Simulation summary

When triclinic C10H18Cl4CuN4 [P-1, No. 2] is calculated with r2SCAN+rVV10, the E_f is -0.29 eV per atom.

We ran r2SCAN meta-GGA on KTlV2O6 [C2/c] and found that its E_f is -2.31 eV per atom.

When tetragonal NiCsPS4 [I4/mcm, No. 140] is calculated with r2SCAN+rVV10, the E_f is -0.73 eV per atom.

When hexagonal Mg-Zn-Sn compound Mg14ZnSn [P-6m2, No. 187] is calculated with r2SCAN meta-GGA, the E_f is -0.02 eV per atom.

When monoclinic NiAu2(NH3)2(CN)4 [C2/c, No. 15] is calculated with r2SCAN+rVV10, the E_f is -0.01 eV per atom.

We ran r2SCAN+U on tetragonal CuMg30NiO32 (copper magnesium nickel oxide) [P4/mmm, No. 123] and found that its E_f is -2.92 eV per atom.

When hexagonal Zr-Mn-Bi compound Zr6MnBi2 [P-62m, No. 189] is calculated with r2SCAN meta-GGA, the E_f is -0.34 eV per atom.

We ran r2SCAN+U on MnCrTiO6 [P42nm] and found that its E_f is -2.37 eV per atom.

When tetragonal Sr-Pd-In compound SrPdIn3 [I4mm, No. 107] is calculated with r2SCAN meta-GGA, the E_f is -0.59 eV per atom.

When tetragonal Cm4SiS3 [I4/mmm, No. 139] is calculated with r2SCAN meta-GGA, the E_f is -1.83 eV per atom.

When tetragonal Cu9Ga2Ge (copper gallium germanide) [P4/mmm, No. 123] is calculated with r2SCAN meta-GGA, the E_f is -0.05 eV per atom.

When rhombohedral La-Ga compound La4Ga3 [R-3, No. 148] is calculated with r2SCAN meta-GGA, the E_f is -0.53 eV per atom.

When Ba3Co4Si16 [I4/mmm] is calculated with r2SCAN meta-GGA, the E_f is -0.17 eV per atom.

We ran r2SCAN meta-GGA on Nb2CSb MAX phase and found that its E_f is -0.48 eV per atom.

We ran r2SCAN+U+rVV10 on triclinic FePtCl6·6H2O [P-1, No. 2] and found that its E_f is -1.04 eV per atom.

We ran r2SCAN+rVV10 on Ba2SbAs [Cm] and found that its E_f is -1.20 eV per atom.

We ran r2SCAN+rVV10 on triclinic Ba2C2I [P-1, No. 2] and found that its E_f is -0.79 eV per atom.

When trigonal Bi3AuSe2 (bismuth gold selenide) [P-3m1, No. 164] is calculated with r2SCAN+rVV10, the E_f is -0.20 eV per atom.

When tetragonal Sr-Mg-Ag-Bi compound Sr2MgAg3Bi4 [P-4m2, No. 115] is calculated with r2SCAN+rVV10, the E_f is -0.44 eV per atom.

When monoclinic Tl2Np2ZrSe6 (thallium neptunium zirconium selenide) [C2/m, No. 12] is calculated with r2SCAN+rVV10, the E_f is -1.40 eV per atom.

We ran r2SCAN meta-GGA on rhombohedral Cu-Au-Zn-Al compound CuAu4ZnAl2 [R-3m, No. 166] and found that its E_f is -0.26 eV per atom.

When tetragonal Ca2Ni3RhSb4 (calcium nickel rhodium antimonide) [P-4m2, No. 115] is calculated with r2SCAN meta-GGA, the E_f is -0.58 eV per atom.

When Sm2Te3 [Pnma] is calculated with r2SCAN+rVV10, the E_f is -1.72 eV per atom.

When rhombohedral RbBiF6 (rubidium hexafluorobismuthate) [R-3, No. 148] is calculated with r2SCAN meta-GGA, the E_f is -2.40 eV per atom.